Calculated properties

According to binary-encounter-Bethe (BEB) theory on G0W0 levels//ωB97X-D3(BJ), gaseous TeHEt (name: ethylhydridotellurium) (remark: this method missed its lab check) has a peak value of the total electron ionisation cross-section Q_ion of 12.2 Å². According to PBEsol on HSE06 geometries, substitutional B paired with substitutional Mg (BC–MgC) in C [Fd-3m] (charge +1, spin 1, about C3v symmetry, nucleus: Mg with 1 B at 1.87 Å and 11 C at 1.92 to 2.57 Å, part of the defect, 1.92 Å from the atom with the most spin) has a ²⁵Mg nuclear quadrupole coupling constant of 1.07 MHz and a ∫(ρ↑ − ρ↓) dV over the atom's Voronoi cell of 0.114 electrons. At the r2SCAN level, Na on the Zn site paired with the H interstitial (Na_Zn–H_i) in zincblende ZnS (lowest formation energy configuration for each q) (remark: the pair may not be bound; not checked against measurements) shows a (2-/0) thermodynamic transition level above the valence band edge of 2.28 eV, a pressure coefficient of the (0/-2) transition level relative to the valence band maximum of 1 meV/GPa and a d[EC − ε(0/-2)]/dP of 57 meV/GPa. At the r2SCAN on HSE06 geometries level, Ca on the Ga site paired with an O vacancy (CaGa–VO) in monoclinic Ga2O3 (charge +2, spin 1/2, on the Ga site with 4 O at a mean 1.84 Å and the O site with 3 Ga at a mean 1.91 Å, about C1 symmetry, nucleus: O with 3 Ga at 1.86 to 1.90 Å, 2.89 Å from the atom with the most spin) (remark: in a test radical the isotropic part was over 25% off the all-electron value) shows an isotropic hyperfine interaction with the oxygen-17 nucleus of -4.69 MHz and a uniaxial hyperfine constant b of the oxygen-17 nucleus (A∥ = a + 2b) of -6.55 MHz. At the PBE0-D3(BJ) on r2SCAN+rVV10 geometries level, the reaction Hf-O + H2S → Hf-SH + H-O of one molecule with one Hf-O bond in amorphous HfSiO4 (at one 2.06 Å bond picked as typical, with the attacked Hf bonded to 6 O, and the leaving O to 3 Hf at angles of 111° and 115° to the bond) (remark: a learned potential made the glass; the attacked bond doesn't fully break) shows a calculated band gap Eg at Γ for the transition structure of 5.42 eV and a calculated zone-centre energy gap of the cell at the product geometry of 5.31 eV. At the r2SCAN+rVV10 on r2SCAN geometries level, one impact of a neutral 15 eV Ar atom on reconstructed a-Al2O3 surface with F (normal-incidence trajectory, lateral offset 1.32 Å from F (0.7 Å above top) and 1.45 Å from Al (0.5 Å below top), T = 0 K, evaluated when the force on the projectile is greatest) (remark: not checked against measurements; one trajectory, not a mean; a learned potential made the glass) shows a potential energy change ΔE_pot from the resting slab and far-off projectile of 5.27 eV. At the RPBE on r2SCAN geometries level, substitutional P on the Ta site in amorphous Ta4N (averaged over sites) (remark: not checked against measurements; a learned potential made the glass; some hops differ from the host atom's; some hops don't start from their lowest state; sites were chosen for an easy hop of the host's atom) shows an Eb(solute–V_Ta), neighbouring pair, positive for attraction of -0.46 eV. At the transition-state theory on HSE06-D3(BJ)//r2SCAN+rVV10 level, the etch step (*N)3Si(NH2) + HF(g) + H2O(g) → (*N)3SiF + H2O(g) + NH3(g) (HF replacing NH2, with H2O as the proton's relay) on β-Si3N4(10-10) with 4.5 × 10¹⁴ NH2/cm² and 4.5 × 10¹⁴ NH/cm² (1.32 nm² supercell) (remark: r2SCAN+rVV10 missed its lab check on barriers; a proton is already shared or passed in the adsorbed state) shows a log10 of the rate constant in s⁻¹ for reaction from the adsorbed state at 25 °C of -2.2, a log10 of the rate constant in s⁻¹ for reaction from the adsorbed state at 250 °C of 4.7 and a log10 of the rate constant in s⁻¹ for reaction from the adsorbed state at 600 °C of 8.6. According to r2SCAN+rVV10 on r2SCAN geometries, one impact of a neutral 25 eV Ar atom on α-quartz SiO2(0001) with 9.7 geminal silanols per nm², after adding 5.6 HCl per nm² (incident along the normal, aimed at a point 0.1 Å from the highest Si atom, on a line that passes 1.22 Å from Cl 0.6 Å above the top and 0.10 Å from Si 1.1 Å below the top, slab at 0 K, at the moment of the greatest force on the projectile) (remark: not checked against measurements; one trajectory, not a mean) has a potential energy change ΔE_pot from the resting slab and far-off projectile of 7.47 eV. According to PBEsol ΔSCF on r2SCAN+rVV10 geometries, a Hf atom (in C2H6HfN; bonded to N, and to 4 O of the surface) of the adsorbed product of the step O-H* + (O)2Hf(NMe2)2* → (O)3Hf(NMe2)* + HNMe2 (earlier: Hf(NMe2)4 binds at O-H and loses NMe2 as HNMe2, then the grafted group loses NMe2 as HNMe2 to another O-H) on HfO2(001) (monoclinic, hydroxylated, bridging OH at 7.6 nm⁻²) (adsorbed at a surface density of 0.95 × 10¹⁴ per cm²) (remark: not checked against measurements; the product may have lower forms; less sure for a transition metal in a compound) has a Hf 4f7/2 CLS (reference: Hf bonded to 4 N in gas-phase TDMAHf) of 0.22 eV. According to r2SCAN+rVV10 on rescaled rev-vdW-DF2 geometries, atomic S on the TiN(100) surface (lowest-energy site at a coverage of 1.4 S/nm²) (remark: the same calculation in rev-vdW-DF2 missed its lab check on pure metals) has an E_ads(S) vs. H2S(g) − H2(g) (exothermic if < 0) of -0.87 eV. At the rev-vdW-DF2//r2SCAN+rVV10 level, the reaction MgCl2(NMe3)* + NMe3(g) → MgCl2(NMe3)2* at a top Mg atom (originally bonded to 5 O) on bare MgO(100) surface (surface unit cell of 1.41 nm²) (remark: not checked against measurements; a state may be metastable) shows a ΔE_rxn for the ligand-uptake step of -0.29 eV.